Computed values

| compound | case | functional | remark | log10 of the uptake rate ratio of Cu(111) to SiO2 at 150 °C | log10 of the uptake rate ratio of Cu(111) to SiO2 at 350 °C |
|---|---|---|---|---|---|
| clean copper (111) versus OH-terminated amorphous SiO2 (4.1 OH/nm²) | initial uptake of HfI4 after the inhibitor pyridine (100 Pa; a layer with a one-molecule gap in each cell wherever it stays), 10 Pa precursor partial pressure | transition-state theory on r2SCAN+rVV10 (no better than guessing on published processes) | this method missed its lab check on sticking probabilities; first steps on ideal surfaces, not a film's selectivity; one patch of a glass that a learned potential made; the reference surface relaxed to a lower form; the slab has a lower form; this approach missed its lab check on selectivity; uptake on Cu(111) may be too low | 0.0 | 0.0 |